PBE0-D3(BJ)//ωB97X-D3(BJ) predicts that the gas-phase dissociative ionization e⁻ + PdMe2(PMe3) → PdMe(PMe3) + CH3⁺ + 2 e⁻ (remark: not checked against measurements) has a thermochemical threshold energy at 0 K of 11.92 eV.

DFT-r2SCAN gives the Mg_In–Si_In complex in InP (indium phosphide) (charge 0, Cs symmetry, atom: the defect's Mg, with 4 P as neighbours) (remark: further local modes may be missing) an on-site force constant (stiffest axis, with all other atoms held) of 7.08 eV/Å², an on-site force constant (middle axis, with all other atoms held) of 6.43 eV/Å² and an on-site force constant (softest axis, with all other atoms held) of 5.63 eV/Å².

PBEsol on rescaled r2SCAN geometries gives a freestanding 1.83 nm thick membrane with (100) surface orientation, made of TaP (tantalum phosphide) [I41md] (11-layer slab) (remark: not checked against measurements) an excess energy over the bulk crystal (0 K) of 0.327 eV/atom and an excess energy per nominal surface area (0 K) of 3.08 J/m².

harmonic transition-state theory on rev-vdW-DF2 predicts that the step H2O* → OH* + H* on p-cymene-precovered Ru(0001) (0.6 p-cymene/nm²) (1.59 nm² cell, cymene: p-cymene) (remark: this method missed its lab check on clean surfaces' barriers) has a log10 of the forward rate constant in s⁻¹ (200 °C) of 7.6, a log10 of the forward rate constant in s⁻¹ (300 °C) of 8.4, a log10 of the forward rate constant in s⁻¹ (400 °C) of 9.0 and a log10 of the backward rate constant in s⁻¹ (300 °C, per site at unit coverages) of 4.3.

HSE06 on r2SCAN geometries predicts that an H atom (neighbours Zn at 1.57 Å (which has 4 O), In at 1.98 Å (5 O); nearest O at 2.42 and 2.63 Å) at interstitial H (charge -1; as H on metal; nearest metals Zn at 1.6 Å, In at 2.0 Å, In at 2.7 Å, Ga at 3.1 Å and In at 3.4 Å) in amorphous In-Ga-Zn oxide (In:Ga:Zn = 3:1:1) (remark: such values missed their lab check, which had only other elements; a learned potential made the glass; usually not the lowest form at this charge) has a quadrupole coupling C_Q of ²H of 0.070 MHz and a field-gradient asymmetry η of 0.44.

RPBE on rescaled r2SCAN geometries predicts that Br bound to the Al vacancy in Al3Ru2 [I4/mmm] (lowest-energy Al site, Br coordinated by 5 Ru and 5 Al, vacancy formation energy included, Br referenced to Br2 gas and Al to the pure element) (remark: not checked against measurements) has a solution energy (without zero-point energy) of 3.51 eV and a solution energy (with zero-point energy from r2SCAN) of 3.54 eV.

transition-state theory on HSE06-D3(BJ)//r2SCAN+rVV10 predicts that the reaction O-V(NMe2)3* + H2O + H2O → O-V(NMe2)2(OH)* + HNMe2 + H2O (co-reactant's ligand exchange; following O-H* + V(NMe2)4 → O-V(NMe2)3* + HNMe2; the grafted V is bonded to one O of the surface) on α-cristobalite SiO2(101) with single silanols (one OH per surface Si) at 4.9 per nm² (in-plane supercell area 1.63 nm²) (remark: r2SCAN+rVV10 missed its lab check on barriers; the products lie above the transition state; the reference surface isn't in its lowest form; the reference surface relaxed to a lower form) has a log10 of the rate constant of crossing the barrier in s⁻¹ (from the adsorbed state, 100 °C) of 4.7, a log10 of the rate constant of crossing the barrier in s⁻¹ (from the adsorbed state, 200 °C) of 5.7, a log10 of the rate constant of crossing the barrier in s⁻¹ (from the adsorbed state, 300 °C) of 6.3 and a log10 of the rate constant of crossing the barrier in s⁻¹ (from the adsorbed state, 400 °C) of 6.8.

r2SCAN+rVV10 predicts that Au adatom on monolayer MoS2, biaxial tensile strain ε = 3%, single-adatom limit has a distance to the nearest S atom (at its lowest site) of 2.30 Å, a height above the clean surface's outermost atom (at its lowest site) of 2.27 Å, a Bader charge (at its lowest site) of -0.05 e and a magnitude of its Hirshfeld spin moment (at its lowest site) of 0.63 μB.

HSE06 on r2SCAN geometries predicts that an O atom (bonded to 1 In and 2 Ga at 1.88 to 2.06 Å) in a-InGaO (In:Ga = 1:5) (defect-free quenched configuration #7) (remark: such values missed their lab check; a learned potential made the glass) has a quadrupole coupling C_Q of ¹⁷O of 6.56 MHz.

DFT-r2SCAN predicts that an O atom (bonded to 2 Ga and 1 Zn at 1.83 to 1.93 Å) in amorphous In-Ga-Zn-O (In:Ga:Zn = 1:4:1) (defect-free quenched configuration #6) (remark: such values missed their lab check; a learned potential made the glass) has a quadrupole coupling C_Q of ¹⁷O of 5.86 MHz and a field-gradient asymmetry η of 0.09.

r2SCAN+rVV10//rev-vdW-DF2 gives the reaction MoCp2Cl2* → MoCpCl2* + (Cp)* on Mo(110) precovered with 3.4 C2H5 per nm² (slab cell with a surface area of 1.75 nm²) (remark: the same calculation in rev-vdW-DF2 missed its lab check on clean surfaces' barriers; any barrier to entering the layer is left out; only an estimate, as no saddle converged) an energy of the transition state relative to the gas-phase reactant of -2.07 eV.

RPBE//rev-vdW-DF2 predicts that decomposition of SiH3N(CH3)2* to N(CH3)2* + SiH3* on t-MoSi2(112) with Si termination and a precoverage of 8.1 CO/nm² (slab cell with a surface area of 1.24 nm²) (remark: the layer has a lower arrangement that the search missed; the surface itself rearranges; counts from the reactant's rearranged layer; the top may be too high, as its layer is in a higher form than the reactant's; may include a further rebuilding of the surface) has an energy of the transition state relative to the gas-phase reactant of 3.87 eV.

DD-PBE0 on HSE06 geometries predicts that Mn on Ga's site next to Sc on Ga's site in wurtzite GaN [P63mc] (charge +1, spin 3/2, about Cs symmetry) has a net spin on all the Ga atoms of 0.10 electrons, a net spin on all the Mn atoms of 2.95 electrons, a net spin on all the N atoms of -0.06 electrons and a net spin on all the Sc atoms of 0.01 electrons.

DFT-HSE06 gives F on O's site next to La on Zr's site in HfZrO4 [Pc] (polar orthorhombic phase, Hf and Zr in alternate (001) planes, charge +1, spin 1/2, on the O site with 2 Hf and 1 Zr at a mean 2.11 Å, about C1 symmetry, nucleus: Hf with 7 O at 2.01 to 2.33 Å, 2.09 Å from the atom with the most spin) (remark: a lower, rearranged state exists; the isotropic part lacks core polarization) a principal ¹⁷⁷Hf hyperfine value (smallest in size) of -23.1 MHz, a principal ¹⁷⁷Hf hyperfine value (middle in size) of -24.2 MHz and a principal ¹⁷⁷Hf hyperfine value (largest in size) of -26.7 MHz.

PBEsol on HSE06 geometries predicts that the Mg_Al–Va_Al complex in AlN (aluminum nitride) (charge 0, spin 1, about Cs symmetry, nucleus: Al with 4 N at 1.87 to 1.88 Å, 5.11 Å from the atom with the most spin, mean of 2 alike) (remark: the ground state is unsure; may be spin-contaminated) has a quadrupole coupling eQVzz/h of ²⁷Al of 2.63 MHz and a net spin on the atom (in its Voronoi cell) of 0.002 electrons.

DFT-HSE06 predicts that Sc on Hf's site next to a vacancy of O in monoclinic HfO2 [P21/c] (charge 0, spin 1/2, on the O site with 3 Hf at a mean 2.08 Å, about C1 symmetry, nucleus: Hf with 7 O at 2.05 to 2.25 Å, 3.38 Å from the atom with the most spin) has a net spin on the atom (in its Voronoi cell) of 0.005 electrons and a net d spin on the atom (in its PAW sphere) of 0.005 electrons.